diamond cubic silicon, Zr interstitial defect (Zr(i)), charge +2, spin 1, about C3v symmetry, nucleus: Si with 4 Si at 2.35 to 2.53 Å and 1 Zr at 2.79 Å, 2.79 Å from the atom with the most spin, mean of 3 alike by DFT-HSE06 => spin density integrated over the atom's Voronoi cell 0.076 electrons, site-projected net spin of p character (PAW sphere) 0.012 electrons, N_d↑ − N_d↓ in the atom's PAW sphere 0.004 electrons